First-principles data

optB88-vdW run on HfZrN2Cl2 (R3m, rhombohedral), 2D form, 2-layer slab (remark: doubtful) finished: electron affinity = 4.85 eV